Computed values

According to HSE06 on r²SCAN geometries, an O atom (bonded to 1 In and 3 Ga; 3.86 Å from the defect) at interstitial H (charge -1; as a hydroxyl; nearest metals Ga at 2.5 Å, Zn at 2.7 Å, In at 2.8 Å, In at 3.1 Å and In at 3.1 Å) in InGaZnO4 (amorphous, low density, 4.75 g/cm³) (remark: such values missed their lab check; a learned potential made the glass; metals trap two of the electrons, and in HSE06 such forms are almost never as stable as charge +1; includes a lasting rearrangement of the glass) has a quadrupole coupling C_Q of ¹⁷O of 3.10 MHz.